Task: estimate the OFR2 result for Ba2MgOSr (P4/mmm, tetragonal) (remark: doubtful: the cell and its end members may not have kept one structure).
Answer: mixing enthalpy with respect to Pm-3m Ba3MgO and Pm-3m Sr3MgO 4.786 meV per atom